According to r2SCAN+rVV10, CaIn2As2 (P63/mmc) has a density-of-states mass of the electrons of 0.075 mₑ, an electron mass in the lightest direction of 0.05 mₑ, an electron mass in the heaviest direction of 0.106 mₑ, an electrons' distance to the next band at their edge of 1.07 eV, a density-of-states mass of the holes of 0.288 mₑ and a hole mass in the lightest direction of 0.051 mₑ.
At the r2SCAN+rVV10 level, NaMgSb (Pnma) shows a density-of-states mass of the electrons of 1.44 mₑ, an electron mass in the lightest direction of 0.40 mₑ, an electron mass in the heaviest direction of 0.70 mₑ, an electrons' distance to the next band at their edge of 0.73 eV, a density-of-states mass of the holes of 1.15 mₑ and a hole mass in the lightest direction of 0.28 mₑ.
At the r²SCAN level, GeLi2O4Zn (I-4m2, no. 119) shows a density-of-states mass of the electrons of 0.41 mₑ, an electron mass in the lightest direction of 0.39 mₑ, an electron mass in the heaviest direction of 0.48 mₑ, an electrons' distance to the next band at their edge of 3.37 eV, a density-of-states mass of the holes of 4.96 mₑ and a hole mass in the lightest direction of 1.32 mₑ.
According to r²SCAN, Mn2SeS (P4/nmm) has a density-of-states mass of the electrons of 3.09 mₑ, an electron mass in the lightest direction of 1.43 mₑ, an electron mass in the heaviest direction of 1.70 mₑ, an electrons' distance to the next band at their edge of 0.30 eV, a density-of-states mass of the holes of 0.53 mₑ and a hole mass in the lightest direction of 0.27 mₑ.
At the r²SCAN level, BeN2Sn (Pna2_1, no. 33) shows a density-of-states mass of the electrons of 0.23 mₑ, an electron mass in the lightest direction of 0.23 mₑ, an electron mass in the heaviest direction of 0.27 mₑ, an electrons' distance to the next band at their edge of 1.96 eV, a density-of-states mass of the holes of 1.19 mₑ and a hole mass in the lightest direction of 0.48 mₑ.
At the r²SCAN level, O10Pb2Ta3Tl (Cmcm, no. 63) shows a density-of-states mass of the electrons of 5.38 mₑ, an electron mass in the lightest direction of 0.42 mₑ, an electrons' distance to the next band at their edge of 0.02 eV, a density-of-states mass of the holes of 1.40 mₑ, a hole mass in the lightest direction of 0.38 mₑ and a holes' distance to the next band at their edge of 0.89 eV.
At the r2SCAN+D4 level, P-Cu2S4W shows a density-of-states mass of the electrons of 1.78 mₑ, an electrons' least distance to the next band, among the states near their edge of 0.46 eV, an electron mass in the lightest direction of 0.81 mₑ, an electron mass in the heaviest direction of 1.36 mₑ, an electrons' distance to the next band at their edge of 0.69 eV and a density-of-states mass of the holes of 2.39 mₑ.
Measurements on In2Te3 (F-43m) find an electron mass of 0.7 m_e (300 K). Measurements on In2Te3 (α (ordered, low-temperature), F-43m) find a hole mass of 1.1 m_e (approximate, from transport in intrinsic region). At the r2SCAN+rVV10 level, In2Te3 (Cc, no. 9) shows a density-of-states mass of the electrons of 0.14 mₑ, an electron mass in the lightest direction of 0.12 mₑ, an electron mass in the heaviest direction of 0.17 mₑ, an electrons' distance to the next band at their edge of 0.15 eV, a density-of-states mass of the holes of 0.92 mₑ and a hole mass in the lightest direction of 0.26 mₑ.
According to r2SCAN+rVV10, ClCrRbS (P4/nmm, no. 129) has a density-of-states mass of the electrons of 2.13 mₑ, an electron mass in the lightest direction of 0.78 mₑ, an electrons' distance to the next band at their edge of 0.00 eV, a density-of-states mass of the holes of 4.50 mₑ, a hole mass in the lightest direction of 3.95 mₑ and a holes' distance to the next band at their edge of 0.62 eV.
According to r2SCAN+rVV10, CsSe3Sn (P-1, no. 2) has a density-of-states mass of the electrons of 0.75 mₑ, an electron mass in the lightest direction of 0.30 mₑ, an electron mass in the heaviest direction of 1.66 mₑ, an electrons' distance to the next band at their edge of 1.08 eV, a density-of-states mass of the holes of 1.99 mₑ and a hole mass in the lightest direction of 1.01 mₑ.
At the r²SCAN level, matlockite-type ClOY shows a density-of-states mass of the electrons of 0.54 mₑ, an electron mass in the lightest direction of 0.48 mₑ, an electron mass in the heaviest direction of 0.71 mₑ, an electrons' distance to the next band at their edge of 0.30 eV, a density-of-states mass of the holes of 4.29 mₑ and a hole mass in the lightest direction of 1.29 mₑ.
According to r2SCAN+rVV10, Cl2GeNa2Se (P2_1/m, no. 11) has a density-of-states mass of the electrons of 0.61 mₑ, an electron mass in the lightest direction of 0.14 mₑ, an electrons' distance to the next band at their edge of 0.26 eV, a density-of-states mass of the holes of 0.51 mₑ, a hole mass in the lightest direction of 0.15 mₑ and a holes' distance to the next band at their edge of 0.18 eV.
At the r²SCAN level, Cr2S2Se (C2/c, no. 15) shows a density-of-states mass of the electrons of 1.36 mₑ, an electron mass in the lightest direction of 0.73 mₑ, an electron mass in the heaviest direction of 3.92 mₑ, an electrons' distance to the next band at their edge of 0.46 eV, a density-of-states mass of the holes of 0.37 mₑ and a hole mass in the lightest direction of 0.47 mₑ.
At the r2SCAN+D4 level, La2GeI2 (R-3m) shows a density-of-states mass of the electrons of 2.53 mₑ, an electrons' least distance to the next band, among the states near their edge of 1.53 eV, an electron mass in the lightest direction of 0.34 mₑ, an electron mass in the heaviest direction of 40.14 mₑ, an electrons' distance to the next band at their edge of 1.62 eV and a density-of-states mass of the holes of 6.98 mₑ.
At the r²SCAN level, LaSnSbO6 (P312) shows a density-of-states mass of the electrons of 0.47 mₑ, an electron mass in the lightest direction of 0.44 mₑ, an electron mass in the heaviest direction of 0.56 mₑ, an electrons' distance to the next band at their edge of 1.53 eV, a density-of-states mass of the holes of 15.09 mₑ and a hole mass in the lightest direction of 3.31 mₑ.
According to r²SCAN, Bi2CaMn2 (P-3m1, no. 164) has a density-of-states mass of the electrons of 2.99 mₑ, an electron mass in the lightest direction of 0.77 mₑ, an electron mass in the heaviest direction of 2.04 mₑ, an electrons' distance to the next band at their edge of 0.72 eV, a density-of-states mass of the holes of 0.75 mₑ and a hole mass in the lightest direction of 0.30 mₑ.